Computed values

With r2SCAN+rVV10, we obtain for the reaction Ti-O + H2O → Ti-OH + H-O of one molecule with one Ti-O bond in amorphous TiO2 (at one 1.92 Å bond picked for a low transition state, with the attacked Ti bonded to 5 O, and the leaving O to 3 Ti at angles of 105° and 114° to the bond) (remark: a learned potential made the glass; other bonds change too; the attacked bond doesn't fully break) a zero-point correction to the transition-state energy (relative to the free gas and the empty glass) of 0.02 eV and a zero-point correction to the reaction energy (from the free gas and the empty glass) of 0.10 eV.

With r2SCAN+rVV10, we obtain for the reaction B-N + HF → B-F + H-N of one molecule with one B-N bond in H-containing amorphous SiBCN (8 at.% H, simulated as Si28B24N54C8H10) (representative scissile bond of 1.43 Å, attacked B center 3-fold coordinated by N, departing N 3-fold by B, angled 111° and 123° from that bond) (remark: the glass is a bond-switching model; this glass's gap and easiest reactions may be those of defects; the attacked bond doesn't fully break) a zero-point correction to the transition-state energy (relative to the free gas and the empty glass) of -0.03 eV and a zero-point correction to the reaction energy (from the free gas and the empty glass) of 0.12 eV.

Calculations on the etch step (*Si)SiCl3 + Cl(g) → *Si• + SiCl4(g) (Cl• breaking the last Si-Si back bond; once the site has reacted with 2 Cl2) on Si(100)(2×1)-Cl, one Cl atop each dimer atom (surface area of 1.18 nm² per cell) with r2SCAN+rVV10 (remark: includes the strain of a crowded layer; without the halogen atom's spin-orbit coupling) yield a zero-point correction to the transition-state energy (relative to the separated reactants) of 0.00 eV, a zero-point correction to the adsorption energy before reaction of 0.01 eV and a zero-point correction to the reaction energy (from the separated reactants to the separated products) of 0.02 eV.

With r2SCAN+rVV10, we obtain for the reaction Si-N + HF → Si-F + H-N of one molecule with one Si-N bond in SiN:H (Si-rich, amorphous, H content 13 at.%, model Si52N56H16) (one scissile bond of 1.75 Å, chosen for a low-energy TS, Si under attack linked to 3 N and 1 Si, leaving-group N linked to 3 Si at 113° and 116° to the scissile bond) (remark: the glass is a bond-switching model; rough, as the saddle's unstable mode wasn't resolved; the attacked bond doesn't fully break) a zero-point correction to the transition-state energy (relative to the free gas and the empty glass) of -0.01 eV.

Calculations on the reaction Si-Si + NH3 → Si-NH2 + H-Si of one molecule with one Si-Si bond in hydrogenated amorphous silicon carbide (SiC:H) with 42% H (modelled as Si40C44H60) (at one 2.21 Å bond picked as typical, with the attacked Si bonded to 1 H, 2 C and 1 Si, and the leaving Si to 3 C and 1 Si at angles of 88°, 100° and 115° to the bond) with r2SCAN+rVV10 (remark: the glass is a bond-switching model; other bonds change too; the attacked bond doesn't fully break) yield a zero-point correction to the transition-state energy (relative to the free gas and the empty glass) of -0.03 eV and a zero-point correction to the reaction energy (from the free gas and the empty glass) of 0.05 eV.

Calculations on the reaction Si-C + H2O → Si-OH + H-C of one molecule with one Si-C bond in non-crystalline SiCN hydrogenated to 21 at.% H (cell formula Si46N32C26H28) (at one 1.92 Å Si–C linkage selected for a low-energy saddle point, target Si bonded to 2 N and 2 C, leaving C to 1 H and 3 Si, with Si–C–X angles of 84°, 111° and 113°) with r2SCAN+rVV10 (remark: the glass is a bond-switching model; other bonds change too; this glass's gap and easiest reactions may be those of defects; the highest of 2 saddles; rough, as the saddle's unstable mode wasn't resolved; a higher saddle may lie on the way; counted from a lower form of the glass) yield a zero-point correction to the transition-state energy (relative to the free gas and the empty glass) of 0.06 eV.

With r2SCAN+rVV10, we obtain for the reaction Si-O + NH3 → Si-NH2 + H-O of one molecule with one Si-O bond in amorphous SiO2 (at one 1.63 Å bond picked as typical, with the attacked Si bonded to 4 O, and the leaving O to 2 Si at an angle of 126° to the bond) (remark: a learned potential made the glass) a zero-point correction to the transition-state energy (relative to the free gas and the empty glass) of 0.08 eV and a zero-point correction to the reaction energy (from the free gas and the empty glass) of 0.09 eV.

Calculations on the reaction Y-O + H2O → Y-OH + H-O of one molecule with one Y-O bond in Y2Si2O7 with an amorphous structure (single 2.32 Å bond chosen for low ETS, 8 O around the attacked Y, 1 Si and 2 Y around the leaving O, whose other bonds make 100° and 163° with this one) with r2SCAN+rVV10 (remark: a learned potential made the glass; other bonds change too; the attacked bond doesn't fully break) yield a zero-point correction to the transition-state energy (relative to the free gas and the empty glass) of 0.02 eV and a zero-point correction to the reaction energy (from the free gas and the empty glass) of 0.11 eV.